At the r2SCAN+rVV10 level, the (101) surface of La2ZrO5 [Pnma] shows a surface energy per unit area of 1.12 J/m^2. According to DFT (r2SCAN), AuCd3Pd4 [Pmmm] has a theoretical density of 11.93 g/cm³, a ΔE vs. competing phases of -5 meV atom⁻¹, an E_coh per atom of 3.29 eV atom⁻¹ and a total density of states (TDOS) at E_F of 0.24 per eV per atom.